Simulation summary

compound  symmetry  system  method  remark  E_f [eV atom⁻¹]  expt.
monoclinic Sn3SiS8  C2  -  PET-OMAD-S (machine-learned potential)  -  -0.41  -
B1 PbSe  -  -  DFT (PBE)  -  -0.57  formation enthalpy -0.516 eV/atom
AlIn3P2AsSb  Cm  -  DFT (PBE)  doubtful: it includes the strain energy of another functional's geometry  -0.23  -
rutile SnO2  -  -  revPBE  doubtful: it includes the strain energy of another functional's geometry  -1.31  formation enthalpy -577.6 kJ/mol (298 K)
monoclinic HfZrSe2Te2  C2/m  sheet, 1L nanosheet  PBE+D3(BJ)  -  -0.97  -
monoclinic Ge2Sb2Te5  Cm  -  DFT (r2SCAN)  doubtful: it includes the strain energy of another functional's geometry  -0.03  Ge2Sb2Te5 (layered tetradymite-like, P-3m1): formation enthalpy -96.16 kJ/mol (298 K, silver-saturated, extrapolated from 455-505 K, EMF of galvanic cells)
Ta4AsP3  C2  -  DFT (PBE)  -  -0.84  -
HgSiCSe  R3m  sheet, 1 layer  PBE+rVV10L  doubtful: it includes the strain energy of another functional's geometry  0.75  -
Ba2SrTi3O9  Cmmm  -  DFT-LDA  doubtful: it includes the strain energy of another functional's geometry  -3.48  -
monoclinic HfGe2Si3N8  Pm  -  optB88-vdW  doubtful: it includes the strain energy of another functional's geometry  -0.88  -
orthorhombic FeSbAs  Pmn21  -  MACE-MPA-0 (machine-learned potential)  -  -0.12  -
orthorhombic Ti2MoCo2Si3  Cmcm  -  DFT (PBEsol)  doubtful: it includes the strain energy of another functional's geometry  -0.76  -
orthorhombic WMoSSe3  Pmn21  sheet, 1L nanosheet  DFT-LDA  doubtful: it includes the strain energy of another functional's geometry  -0.71  -
tetragonal Sc2BiO4Br  P4/mmm  -  MACE-MPA-0 (machine-learned potential)  -  -2.55  -
Pt3PdBi3Sb5  P1  -  DFT (PBE)  -  -0.35  -
tetragonal ZrTiSnSiO8  I-4m2  -  DFT (PBEsol)  doubtful: it includes the strain energy of another functional's geometry  -2.54  -
orthorhombic LuLaTe6  Amm2  sheet, 1L nanosheet  PET-MAD-S 1.6 (machine-learned potential)  doubtful: it includes the strain energy of another functional's geometry  -1.07  -
cubic MnSe  Fm-3m  -  DFT (PBE)  doubtful: it includes the strain energy of another functional's geometry  -0.26  MnSe (α, Fm-3m): formation enthalpy -171.5 kJ/mol (298.15 K)
tetragonal LaAlGe  I41md  -  DFT (PBEsol)  -  -0.73  -
tetragonal GeSiO4  I41md  -  RPBE  -  -1.75  -
rhombohedral MgZnO2  R-3m  -  DFT (PBEsol)  -  -2.07  -
tetragonal WMoSi4  P4/mmm  -  DFT (r2SCAN)  -  -0.38  -
rhombohedral LaScSb2O6  R3m  -  DFT-LDA  doubtful: it includes the strain energy of another functional's geometry  -2.56  -
thortveitite-type Cd2V2O7  -  -  DFT (PBEsol)  doubtful: it includes the strain energy of another functional's geometry  -1.99  -